At the SevenNet-0 (machine-learned potential) level, Hf3SiO (space group Cmcm, no. 63) shows a G_Hill of 59.64 GPa, a Young's modulus E in the Hill approximation of 160.2 GPa, a VRH Poisson's ratio of 0.343, an isotropic aggregate V_P of 4.559 km/s, a transverse sound velocity v_t of the polycrystalline aggregate of 2.228 km/s and a θ_D^el of 295.6 K.
According to PET-MAD-S 1.6 (machine-learned potential), Mg2Hg2ZnSe5 (space group Imm2) (on the lattice of Mg2Cd2ZnSe5) has a G_Hill of 17.92 GPa, a Young's modulus E in the Hill approximation of 48.25 GPa, a VRH Poisson's ratio of 0.346, an isotropic aggregate V_P of 3.655 km/s, a transverse sound velocity v_t of the polycrystalline aggregate of 1.773 km/s and a θ_D^el of 198.9 K.
At the EAM (force field) level, Mg4Co (space group Ibam, no. 72) (remark: doubtful: it relaxed to a cell whose proportions differ from the given one's by over 8%) shows a G_Hill of 11.32 GPa, a Young's modulus E in the Hill approximation of 31.30 GPa, a VRH Poisson's ratio of 0.382, an isotropic aggregate V_P of 4.892 km/s, a transverse sound velocity v_t of the polycrystalline aggregate of 2.136 km/s and a θ_D^el of 260.7 K.
According to DFT-PBEsol, Mn3Ni2 (space group P4/mmm, no. 123) (remark: doubtful) has a G_Hill of 61.14 GPa, a Young's modulus E in the Hill approximation of 164.0 GPa, an elastic constant C11 of 248.8 GPa, an elastic constant C12 of 100.8 GPa, an elastic constant C13 of 166.2 GPa and an elastic constant C33 of 187.1 GPa.
At the MACE-MPA-0 (machine-learned potential) level, ordered PtGe0.5Sn0.5 (space group Fdd2, no. 43) shows a G_Hill of 30.40 GPa, a Young's modulus E in the Hill approximation of 84.27 GPa, a VRH Poisson's ratio of 0.386, an isotropic aggregate V_P of 3.586 km/s, a transverse sound velocity v_t of the polycrystalline aggregate of 1.546 km/s and a θ_D^el of 195.0 K.
At the MACE-MPA-0 (machine-learned potential) level, Mn3Pt4Ni (space group Cmmm) shows a G_Hill of 75.18 GPa, a Young's modulus E in the Hill approximation of 199.4 GPa, a VRH Poisson's ratio of 0.326, an isotropic aggregate V_P of 4.509 km/s, a transverse sound velocity v_t of the polycrystalline aggregate of 2.292 km/s and a θ_D^el of 313.2 K.
At the N12 level, BaMgAg2As2O8 (space group P-3, no. 147) shows a G_Hill of 38.31 GPa, a Young's modulus E in the Hill approximation of 100.7 GPa, an elastic constant C11 of 160.3 GPa, an elastic constant C12 of 82.43 GPa and an elastic constant C13 of 50.49 GPa.
At the DFT-PBEsol level, AgCuAlInS4 (space group I-4) shows a G_Hill of 23.67 GPa, a Young's modulus E in the Hill approximation of 64.39 GPa, an elastic constant C11 of 96.78 GPa, an elastic constant C12 of 69.84 GPa and an elastic constant C13 of 65.76 GPa.
According to PET-MAD-S 1.6 (machine-learned potential), RbK2Cu3P2 (space group R-3m) has a G_Hill of 12.87 GPa, a Young's modulus E in the Hill approximation of 33.53 GPa, an elastic constant C11 of 43.99 GPa, an elastic constant C12 of 14.14 GPa, an elastic constant C13 of 22.41 GPa and an elastic constant C33 of 52.93 GPa.
At the PET-OMat-S (machine-learned potential) level, ordered Cd0.625Zn0.375S0.875Te0.125 (space group Cm, no. 8) shows a G_Hill of 20.58 GPa, a Young's modulus E in the Hill approximation of 54.74 GPa, a VRH Poisson's ratio of 0.330, an isotropic aggregate V_P of 4.181 km/s, a transverse sound velocity v_t of the polycrystalline aggregate of 2.107 km/s and a θ_D^el of 241.1 K.
According to MACE-MPA-0 (machine-learned potential), Li3NpS4 (space group C2/c, no. 15) has a G_Hill of 21.94 GPa, a Young's modulus E in the Hill approximation of 54.50 GPa, a max. Γ phonon freq. (computed cell) of 329.9 cm^-1, an energy per atom referenced to the Fmmm atomic arrangement of -14.63 meV/atom, a VRH Poisson's ratio of 0.242 and an isotropic aggregate V_P of 3.899 km/s.
At the PET-OMat-S (machine-learned potential) level, TiMoNiCo5 (space group Pmm2, no. 25) shows a G_Hill of 98.75 GPa, a Young's modulus E in the Hill approximation of 252.7 GPa, a VRH Poisson's ratio of 0.279, an isotropic aggregate V_P of 6.048 km/s, a transverse sound velocity v_t of the polycrystalline aggregate of 3.347 km/s and a θ_D^el of 488.9 K.
At the SevenNet-0+D3(BJ) (machine-learned potential) level, ordered CsMg0.5Cd0.5AgS2 (space group C222, no. 21) shows a G_Hill of 9.91 GPa, a Young's modulus E in the Hill approximation of 26.01 GPa, a VRH Poisson's ratio of 0.312, an isotropic aggregate V_P of 2.812 km/s, a transverse sound velocity v_t of the polycrystalline aggregate of 1.469 km/s and a θ_D^el of 163.1 K.
At the EAM (force field) level, Ni2PdAl (space group P4/mmm, no. 123) shows a G_Hill of 35.75 GPa, a Young's modulus E in the Hill approximation of 95.85 GPa, an elastic constant C11 of 128.3 GPa, an elastic constant C12 of 78.66 GPa, an elastic constant C13 of 91.19 GPa and an elastic constant C33 of 124.5 GPa.
According to SevenNet-0 (machine-learned potential), DyInSe2 (space group R-3m, no. 166) has a G_Hill of 19.13 GPa, a Young's modulus E in the Hill approximation of 49.32 GPa, an elastic constant C11 of 64.10 GPa, an elastic constant C12 of 21.33 GPa, an elastic constant C13 of 27.54 GPa and an elastic constant C33 of 71.09 GPa.
According to PET-OMat-S (machine-learned potential), TaSTe (space group F-43m, no. 216) (remark: doubtful: the cell is unstable against strain in DFT) has a G_Hill of 14.18 GPa, a Young's modulus E in the Hill approximation of 39.27 GPa, an elastic constant C11 of 73.47 GPa, an elastic constant C12 of 48.44 GPa, an elastic constant C44 of 15.41 GPa and a VRH Poisson's ratio of 0.385.